Computed values

## amorphous InGaZnO₄, H atom (neighbours Zn at 1.65 Å (which has 3 O), Zn at 1.82 Å (3 O); nearest O at 2.68 and 2.74 Å) at an O vacancy holding one H (charge 0; as H on metal; the missing O was bonded to 1 In and 3 Zn; nearest metals Zn at 1.7 Å, Zn at 1.9 Å, Zn at 2.6 Å, In at 2.7 Å and Ga at 3.2 Å)
r2SCAN results
remark: a learned potential made the glass; this form is never the stable one in HSE06
s-orbital spin population in the atom's PAW sphere: 0.001 electrons